Calculated properties

When the reaction Ni(CO)4* → Ni(CO)3* + CO* on Ni-terminated δ-Ni2Si(100) (axes b < a < c) precovered with 13.4 Si per nm² (periodic surface cell of 1.05 square nanometres) is calculated with RPBE//rev-vdW-DF2, the energy of the transition state relative to the gas-phase reactant is 0.81 eV.
When Zn/Pd(111) (single adatom, B step, triangular microfacet) is calculated with transition-state theory on RPBE with PBEsol's prefactor (remark: the same calculation in r2SCAN+rVV10 missed its lab check on barriers; the slab's magnetism may be an artefact; the prefactor is assumed, and may be tenfold off), the rate per path of descending the step by exchange (25 °C) is 4.6e+07 s⁻¹, the rate per path of descending the step by exchange (100 °C) is 4e+08 s⁻¹, the rate per path of descending the step by exchange (250 °C) is 4.7e+09 s⁻¹ and the rate per path of descending the step by exchange (400 °C) is 1.9e+10 s⁻¹.
We ran DD-r2SCAN on the F–In complex (F_N–In_Ga) in wurtzite GaN (ground-state configuration in each charge state) (remark: not checked against measurements) and found that its lowest principal value of the elastic dipole (positive if it expands the crystal) (charge 0) is 7.2 eV, its middle principal value of the elastic dipole (positive if it expands the crystal) (charge 0) is 16.3 eV and its highest principal value of the elastic dipole (positive if it expands the crystal) (charge 0) is 19.0 eV.
We ran r2SCAN on a Ga atom (neighbours O at 1.83, 1.87, 1.88 and 2.03 Å; nearest metal Zn at 2.89 Å; 2.4 Å from the defect) at interstitial H (charge +1; as a hydroxyl; nearest metals Ga at 2.4 Å, Ga at 2.4 Å, Zn at 2.5 Å, Zn at 2.6 Å and Zn at 2.9 Å) in amorphous Ga-Zn oxide (Ga:Zn = 1:1) (remark: not checked against measurements; a learned potential made the glass; without the cell's charged background, about 0.2 eV higher per unit of positive charge; with the core hole its sign may differ) and found that its initial-state Ga 1s binding-energy shift (relative to its element's mean in the defect-free film) is 0.61 eV and its initial-state Ga 1s binding-energy shift (relative to the same atom without the defect) is 0.70 eV.
We ran r2SCAN on an O atom (bonded to 4 In; 3.85 Å from the defect) at an O vacancy holding one H (charge -1; as H on metal; the missing O was bonded to 2 In and 2 Zn; nearest metals Zn at 1.8 Å, In at 1.9 Å, In at 1.9 Å, Zn at 2.5 Å and Zn at 3.1 Å) in amorphous indium gallium zinc oxide with an atomic ratio of In:Ga:Zn = 5:1:6 (remark: not checked against measurements; a learned potential made the glass; the structure isn't a minimum in HSE06; metals trap two of the electrons, and in HSE06 such forms are almost never as stable as charge +1; without the cell's charged background, about 0.2 eV higher per unit of positive charge; with the core hole its sign may differ) and found that its initial-state O 1s binding-energy shift (relative to its element's mean in the defect-free film) is 0.83 eV and its initial-state O 1s binding-energy shift (relative to the same atom without the defect) is 0.17 eV.
We ran transition-state theory on RPBE with r2SCAN+rVV10's prefactor on an isolated Al adatom at an Ta-alloyed B-type step edge on Al(111) (Ta in alternate edge sites) (remark: the same calculation in r2SCAN+rVV10 missed its lab check on barriers; the added element's arrangement is assumed; only a scale, as the barrier is under 3 kT) and found that its rate per path of hopping on the terrace (25 °C) is 1.9e+12 s⁻¹, its rate per path of hopping on the terrace (100 °C) is 2.1e+12 s⁻¹, its rate per path of hopping on the terrace (250 °C) is 2.2e+12 s⁻¹ and its rate per path of hopping on the terrace (400 °C) is 2.3e+12 s⁻¹.
We ran HSE06 on a Co substitutional on Hf (Co_Hf) in ordered Hf0.5Zr0.5O2 in Pc, No. 7 (polar orthorhombic phase, Hf and Zr in alternate (001) planes, charge -3, spin 1, about C1 symmetry, nucleus: O with 1 Zr at 2.01 Å, 1 Hf at 2.04 Å and 1 Co at 2.07 Å, 2.07 Å from the atom with the most spin) and found that its principal ¹⁷O hyperfine value (smallest in size) is -9.81 MHz, its principal ¹⁷O hyperfine value (middle in size) is -10.1 MHz, its principal ¹⁷O hyperfine value (largest in size) is -14.5 MHz and its core-polarization part of the isotropic ¹⁷O hyperfine coupling is 0.37 MHz.
When an O atom (bonded to 1 Ga and 3 Zn at 1.89 to 2.10 Å) in amorphous Ga-Zn oxide (Ga:Zn = 1:5) (defect-free, quenched sample 7) is calculated with r2SCAN (remark: such values missed their lab check; a learned potential made the glass), the quadrupole coupling C_Q of ¹⁷O is -1.63 MHz and the field-gradient asymmetry η is 0.37.
When AlEt3 adsorbed on aminated monoclinic HfO2(001), with 3.8 bridging NH2 and 3.8 bridging OH per nm² (coverage 0.95 per nm², intact) is calculated with HSE06-D3//r2SCAN+rVV10 (remark: not checked against measurements; counts from the monomer, though the vapour can be largely dimers; the surface is metastable, as it has a lower form), the adsorption energy (negative if bound) is -1.96 eV.
We ran r2SCAN on an O atom (bonded to 2 In and 1 Ga; 2.30 Å from the defect) at interstitial H (charge -1; as H on metal; nearest metals Ga at 1.7 Å, In at 1.9 Å, Ga at 3.0 Å, In at 3.2 Å and In at 3.4 Å) in a-InGaO (In:Ga = 2:1) (remark: not checked against measurements; a learned potential made the glass; the structure isn't a minimum in HSE06; usually not the lowest form at this charge; without the cell's charged background, about 0.2 eV higher per unit of positive charge; with the core hole its sign may differ) and found that its initial-state O 1s binding-energy shift (relative to its element's mean in the defect-free film) is -0.64 eV and its initial-state O 1s binding-energy shift (relative to the same atom without the defect) is -0.38 eV.
When the etch step *Ga + *PH2 + HF(g) → *Ga-F + PH3(g) (HF turning PH2 into PH3; once the site has reacted with 2 HF) on GaP(110) (clean surface) (lateral cell size: 1.25 nm²) is calculated with RPBE//r2SCAN+rVV10 (remark: not checked against measurements; a better way to the gas may need less; includes a rearrangement after desorption), the desorption energy of the gaseous product is 0.29 eV.
We ran ωB97M-V//r2SCAN+rVV10 on the reaction Zr(NH2)2* + 2 F* → ZrF2(NH2)2(g) at the added Zr atom (originally bonded to 6 F) on β-ZrF4(100) with one extra ZrF4 unit (in-plane supercell area: 1.54 nm2) (remark: not checked against measurements; a state may be metastable) and found that its desorption energy of the etch product is 3.05 eV.
We ran HSE06 on interstitial H (charge 0; as H on metal; nearest metals Zn at 1.7 Å, Ga at 2.1 Å, Zn at 2.8 Å, Ga at 3.2 Å and In at 3.4 Å) in amorphous InGaZnO4 cooled from the melt at 3 K/ps (remark: not checked against measurements; a learned potential made the glass) and found that its energy relative to the mean of the two neighbouring charge states (positive if this form is never stable, counting only the hydride at -1) is 2.21 eV.
When the P21/c monoclinic phase of HfO2 with K dopants at 6.25% of cation sites and charge-neutralizing O vacancies at 4.69% of sites (stress-free, Hf30K2O61 SQS supercell, one configuration) is calculated with r2SCAN+rVV10, the effective coordination number of K is 5.1, the mean bond length of K is 2.536 Å, the effective coordination number of Hf is 6.4, the mean bond length of Hf is 2.116 Å, the effective coordination number of O is 3.3 and the mean bond length of O is 2.119 Å.
When an ordered monolayer of the carboxylic acid C7H6O2 (R-COOH → RCOO* + ½ H2, R = phenyl) on bare WC(0001), ending in W (molecular coverage 3.42 nm⁻², 1 per periodic cell) is calculated with rev-vdW-DF2 (remark: this kind of calculation missed its lab check; such changes were mostly too negative), the change in work function on coating is -1.65 eV.
When an In atom (bonded to 5 O; 3.95 Å from the defect) at an O vacancy (charge 0; the missing O was bonded to 2 Ga and 1 Zn; nearest metals Ga at 1.5 Å, Ga at 1.5 Å, Zn at 2.0 Å, Ga at 2.9 Å and Zn at 3.5 Å) in amorphous In-Ga-Zn oxide (In:Ga:Zn = 1:3:2) is calculated with LAK on r2SCAN geometries (remark: such values missed their lab check, which had only other elements; a learned potential made the glass), the quadrupole coupling C_Q of ¹¹⁵In is 268 MHz.
We ran RPBE on r2SCAN+rVV10 geometries on the SrVO3(001)/BaTiO3(001)/SrRuO3(001) stack, listed top to bottom, with both electrodes SrO-terminated and tetragonal P4mm BaTiO3, short-circuited (17 cation planes thick, ending in TiO2, cubic perovskite SrRuO3 and cubic perovskite SrVO3 strained to fit the film, abrupt single-domain model, polarized away from the top interface) (remark: the same calculation in HSE06 missed its lab check; sensitive to spin; a band edge is near the Fermi level in r2SCAN+rVV10, so carriers may spill into the film) and found that its electron barrier (interface that the polarization points away from) is 0.45 eV, its electron barrier (interface that the polarization points toward) is 0.06 eV, its hole barrier (interface that the polarization points away from) is 1.45 eV and its hole barrier (interface that the polarization points toward) is 1.84 eV.
When a Zn atom (bonded to 4 O; 3.98 Å from the defect) at interstitial H (charge -1; as a hydroxyl; nearest metals Ga at 2.4 Å, Zn at 2.5 Å, Ga at 2.7 Å, Zn at 2.8 Å and Ga at 2.9 Å) in amorphous Ga-Zn oxide (Ga:Zn = 2:1) is calculated with r2SCAN (remark: such values missed their lab check; a learned potential made the glass; metals trap two of the electrons; includes a lasting rearrangement of the glass; the sign means little, as η is near 1), the quadrupole coupling C_Q of ⁶⁷Zn is -15.1 MHz and the field-gradient asymmetry η is 0.97.
When near-interface V_Ga, fully strained (pseudomorphic) Al0.25Ga0.75N on GaN(0001) (interface 1: Ga-polar GaN(0001) against Al0.25Ga0.75N, site 1.0 Å into GaN with 4 N neighbours) is calculated with HISS (remark: one site in one model; the same calculation in HSE06 missed its lab check), the effective correlation energy U (charge -1) is 0.55 eV and the effective correlation energy U (charge -2) is 0.42 eV.
We ran PW6B95-D3(BJ)//ωB97X-D3(BJ) on the reactant complex of the gas-phase abstraction WH2Cp2 + CF3 → WHCp2 + CHF3 (doublet spin state) (remark: not checked against measurements; strong spin-orbit coupling is left out) and found that its enthalpy at 298 K relative to the separated reactants is -38.2 kJ/mol.
When thermal ALD of Ru on Ru(10-11) from Ru(1,3-cyclohexadiene)(CO)3, followed by N2H4 (doses: 10 Pa for 2 s then 100 Pa for 10 s, with 5 s purges, chd: 1,3-cyclohexadiene) is calculated with a mean-field microkinetic model on rev-vdW-DF2 (worse than guessing on published processes) (remark: this model missed its lab check; the precursor already loosens a ligand as it lands; the model has no sink for the precursor's carbon, so any that stays limits growth; by-products leave only because the model's crowding weakens their binding; unlimited, CVD-like growth from an endless supply of gas, with solid C favoured), the net Ru growth per cycle (100 °C) is 2.2 atoms/nm², the net Ru growth per cycle (200 °C) is 1700 atoms/nm², the net Ru growth per cycle (300 °C) is 110000 atoms/nm² and the net Ru growth per cycle (400 °C) is 62000 atoms/nm².
When Ir migration by the interstitial mechanism in Ta2N in P-31m is calculated with RPBE on r2SCAN geometries (remark: not checked against measurements; a lower, disordered structure isn't counted), the migration barrier (within the (001) plane) is 1.10 eV, the migration barrier (in all three dimensions) is 1.73 eV and the solution energy at the highest saddle (against bulk Ir) is 7.37 eV.
When the band of the symmetric C-H stretch of CH3 bonded to N (mixed with the C-H stretch of CH3 bonded to N; the lower in wavenumber of 2 such; 4 modes per cell) at the reacting site after the step N-H* + Hf(NMe2)4 → N-Hf(NMe2)3* + HNMe2 on amorphous Si3N4 with 4.3 NH2/nm² and 4.3 NH/nm² (slab model with a cell area of 1.2 nm²) is calculated with PBEsol (remark: one small patch, and a learned potential made the glass; the product may have lower forms), the mean length of the stretching bonds is 1.114 Å.
We ran r2SCAN on the V_N–C complex in HfN in Fm-3m, No. 225 (remark: not checked against measurements) and found that its log10 of the vacancies per host atom needed to trap half of the C (100 °C) is -84.1, its log10 of the vacancies per host atom needed to trap half of the C (400 °C) is -46.2 and its log10 of the vacancies per host atom needed to trap half of the C (800 °C) is -28.7.
We ran LAK on r2SCAN geometries on a Zn atom (bonded to 4 O and 1 H; to 4 O without the defect; 1.87 Å from the defect) at an O vacancy holding one H (charge -1; as H on metal; the missing O was bonded to 2 In and 1 Zn; nearest metals Zn at 1.9 Å, In at 2.1 Å, In at 2.2 Å, Zn at 2.6 Å and Zn at 2.9 Å) in a-InZnO (In:Zn = 1:3) (remark: such values missed their lab check; a learned potential made the glass; it may ionize in a larger cell; metals trap two of the electrons, and in HSE06 such forms are almost never as stable as charge +1) and found that its quadrupole coupling C_Q of ⁶⁷Zn is -18.1 MHz.
When a Zn atom (bonded to 4 O; 3.69 Å from the defect) at an O vacancy holding one H (charge +1; as H on metal; the missing O was bonded to 1 In and 3 Zn; nearest metals Zn at 2.0 Å, Zn at 2.2 Å, In at 2.6 Å, Zn at 2.7 Å and Zn at 3.2 Å) in a-InZnO (In:Zn = 1:5) is calculated with HSE06 on r2SCAN geometries (remark: such values missed their lab check; a learned potential made the glass), the quadrupole coupling C_Q of ⁶⁷Zn is 19.8 MHz.
When Sc on Sn's site in rutile SnO2 in P42/mnm (in its lowest form at each charge) is calculated with HSE06 (remark: not checked against measurements), the relaxation volume (charge 0) is 3.2 Å³.
We ran RPBE on a near-interface Ga dangling bond backed by three N, Si3N4 on the polar faces of GaN (0.6 Å into the GaN from interface 1, the Ga face, (0001), of GaN against Si3N4, total charge 0, reaction: Ga-H + HF → Ga-F + H2) (remark: one path at one site in one model; not checked against measurements) and found that its reaction energy from separated reactants to separated products is -0.70 eV.
When the As–Sb complex (As_Ge–Sb_Ge) in rutile GeO2 (ground-state configuration in each charge state) is calculated with r2SCAN (remark: not checked against measurements), the relaxation volume (charge 0) is 17.6 Å³, the slope of the formation energy with tensile biaxial strain in the (001) plane (charge 0) is -277 meV/% and the slope of the formation energy with tensile strain under uniaxial stress along [100] (charge 0) is -73 meV/%.
We ran RPBE//r2SCAN+rVV10 on the etch step CH3Cl(g) → CH3 (on 1 O) + Cl (on 2 Zr) (CH3Cl breaking its C-Cl bond) on bare monoclinic ZrO2(001) (1.07 nm² cell) (remark: not checked against measurements; the surface is metastable, as it has a lower form) and found that its activation barrier (from the adsorbed state) is 1.84 eV, its transition-state energy (relative to the separated reactants) is 1.79 eV and its reverse barrier is 2.62 eV.
We ran r2SCAN on Hf at the Σ13 (431)[-111] symmetric tilt grain boundary in bcc Mo (Mo substitutional site, 1.7 Å off the boundary plane, 1 solute/1.01 nm²) (remark: this method missed its lab check) and found that its segregation energy from a substitutional site in bulk Mo (negative if bound) is 0.10 eV.
We ran LAK on r2SCAN geometries on an In atom (with a share of the trapped electrons; neighbours O at 2.27, 2.29, 2.31 and 2.42 Å; nearest metal Ga at 2.85 Å; 1.67 Å from the defect) at an O vacancy holding one H (charge -1; as H on metal; the missing O was bonded to 1 In, 1 Ga and 1 Zn; nearest metals In at 1.7 Å, Ga at 1.8 Å, Ga at 2.7 Å, Ga at 3.1 Å and In at 3.7 Å) in amorphous In-Ga-Zn oxide (In:Ga:Zn = 3:2:1) (remark: such values missed their lab check, which had only other elements; a learned potential made the glass; metals trap two of the electrons, and in HSE06 such forms are almost never as stable as charge +1; includes a lasting rearrangement of the glass) and found that its quadrupole coupling C_Q of ¹¹⁵In is -251 MHz and its field-gradient asymmetry η is 0.23.